Simulation summary

| formula | system | theory | Bader charge of the reacting Ti atom at the transition state [e] | Bader charge of the reacting W atom at the transition state [e] | Bader charge of the reacting Cl atom at the transition state [e] |
|---|---|---|---|---|---|
| clean TiN(100) | reaction WCl5 → WCl4* + Cl* at a full inhibitor layer of acetylacetone (enol) (bound by Hacac → C5H7O2* + ½ H2; 3.4 per nm²), A = 1.78 nm² per cell | r2SCAN+rVV10 | 1.95 | 1.98 | -0.66 |